formula & system & functional & remark & result \\
\hline
adsorbed atomic H on Si-terminated, (112)-oriented tetragonal MoSi2 predosed with O to a coverage of 12.1 × 10¹⁴ atoms/cm² & surface cell area 1.24 nm² & rev-vdW-DF2 & the surface itself rearranges; the layer has a lower arrangement that the search missed; may include a further rebuilding of the surface & net Bader charge of the adsorbate -0.39 e; Δφ on adsorption 0.05 eV; highest harmonic wavenumber of the adsorbate 1680 cm⁻¹ \\
bare Si(100), with buckled dimers (p(2×2)) & surface Si atom (bonded to 3 Si, and to Al of the adsorbate; 0.1 Å below the adsorbate-free surface's top heavy atom; one of 2 alike) beside reacted AlHMe2 (split into CH4Al (on Si) and CH3 (on Si)), coverage 0.85 per nm² & r2SCAN ΔSCF on r2SCAN+rVV10 geometries & its lab check passed, but had no case like this; other products may be lower & Si 2p3/2 XPS peak position on a binding-energy scale zeroed at the adsorbate-free surface's vacuum level and calibrated with one measured line 104.00 eV; EB(Si 2p3/2) − EB(substrate Si 2p3/2) -0.24 eV; initial-state contribution to the Si 2p3/2 core-level shift relative to the substrate peak -0.16 eV; screening component of the substrate-referenced silicon 2p3/2 binding-energy shift -0.08 eV \\
otherwise H-covered diamond(111) & reaction C2H4(g) → C2H4* (addition to dangling bonds; one C atom bonds to each site) at two neighbouring top atoms (bare C and bare C), 0.88 nm² cell & r2SCAN+rVV10 & a structure isn't fully relaxed; its electronic state is in doubt & ΔE_ZPE of the product state, referenced to the separated reactants 0.24 eV \\
dried amorphous SiO2 with 1.4 × 10¹⁴ free OH/cm² and strained, exposed surface Si & reaction SnCl4 → SnCl3* + Cl* (opening one of the surface's Si-O bonds), at a gas pressure of 10 Pa, in a 1.45 nm² simulation cell & transition-state theory on HSE06-D3(BJ)//r2SCAN+rVV10 & r2SCAN+rVV10 missed its lab check on sticking probabilities; an unconfirmed saddle; one patch of a glass that a learned potential made; the slab has a lower form; with estimated vibrations & log10(r_net / s⁻¹) per site at 150 °C, competing reactions neglected 2.5; log10(r_net / s⁻¹) per site at 250 °C, competing reactions neglected 2.0; log10(r_net / s⁻¹) per site at 350 °C, competing reactions neglected 1.8; log10(r_net / s⁻¹) per site at 450 °C, competing reactions neglected 1.6 \\